Calculated properties

Q: What does PBEsol give for interstitial Ta at the 1/2⟨111⟩ screw dislocation in Ta (Im-3m) (Burgers vector 1/2⟨111⟩, line along ⟨111⟩, one defect per 8.5 Å of line) (remark: the same calculation in r2SCAN missed its lab check; may not be converged with the cell's size)?
A: The dislocation binding energy E_b (E_b > 0 means attraction) is 0.33 eV.

Q: What does r2SCAN give for Ru substituting for Si at an undissociated 60° dislocation in elemental silicon (Fd-3m) (Burgers vector 1/2⟨110⟩, line along ⟨110⟩, glide plane (111), core structure: glide set, with a 5/7 ring and its core atoms paired along the line, one defect per 15.4 Å of line) (remark: this method missed its lab check; the clean dislocation would itself be charged)?
A: The segregation energy to the dislocation for charge state 0, sign chosen so that positive means attraction is 0.65 eV.